DFT results

Task: estimate the transition-state theory on rev-vdW-DF2//r2SCAN+rVV10 (no better than guessing on published processes) result for the initial uptake of HfCl4 after the inhibitor 1,3-dimethylimidazol-2-ylidene (100 Pa; a layer with a one-molecule gap in each cell wherever it stays, which leaves SiO2 with none) on pristine Cu(111) compared to a-SiO2 with a surface OH density of 4.1 per nm² (precursor at 10 Pa) (remark: this method missed its lab check on sticking probabilities; first steps on ideal surfaces, not a film's selectivity; one patch of a glass that a learned potential made; the limits are for a further step that takes 1 s or no time; the slab has a lower form; this approach missed its lab check on selectivity; uptake on Cu(111) is rough; uptake on SiO2 may be too high).
Answer: lower limit of log10 of the uptake-rate ratio Cu(111)/SiO2 at 150 °C -8.5, lower limit of log10 of the uptake-rate ratio Cu(111)/SiO2 at 250 °C -9.5, lower limit of log10 of the uptake-rate ratio Cu(111)/SiO2 at 350 °C -9.9, maximum log10 ratio of uptake rates, Cu(111) over SiO2, at 150 °C (upper bound) -0.9, maximum log10 ratio of uptake rates, Cu(111) over SiO2, at 250 °C (upper bound) -1.1 and maximum log10 ratio of uptake rates, Cu(111) over SiO2, at 350 °C (upper bound) -0.8